Computed values

With r2SCAN meta-GGA, we obtain for a (100) film of Sc2Se (about 7 Å thick) a density of states within about 0.2 eV of the Fermi energy of 0.927 states/eV per atom.
With SevenNet-0 (machine-learned potential), we obtain for V_S^{×} (site 2 of 5) in ordered Hf0.8Zr0.2S2 in P-3m1 (60-atom cell, from the pure elements) (remark: doubtful: it includes the strain energy of another functional's geometry) an E_form of 2.89 eV.